Calculated properties

compound	symmetry	functional	remark	phonon-limited electrical resistivity along a at 673 K [μΩ·cm]	electrical resistivity due to phonon scattering at 673 K, current along b [μΩ·cm]	phonon-limited electrical resistivity along c at 673 K [μΩ·cm]	orientationally averaged phonon-limited resistivity at 673 K [μΩ·cm]
orthorhombic Pd3Be	Cmcm	RPBE + Boltzmann transport	the same calculation in r2SCAN missed its lab check	10.2	15.2	20.9	14.2